Q: What does r²SCAN ΔSCF on r²SCAN+rVV10 geometries give for a surface Hf atom (bonded to 3 O and 4 F, and to O of the adsorbate; 2.2 Å below the adsorbate-free surface's top heavy atom) beside intact adsorbed dicobalt hexacarbonyl tert-butylacetylene on fluorinated ($\bar{1}$11) surface of monoclinic HfO$_{2}$ with 18.3 F atoms per nm² (coverage = 0.76/nm2) (remark: its lab check passed, but had no case like this; the surface is metastable, as it has a lower form; a bond of the surface opens; less sure for a transition metal in a compound)?
A: The initial-state contribution to the substrate-referenced hafnium 4f7/2 binding-energy shift is 0.82 eV.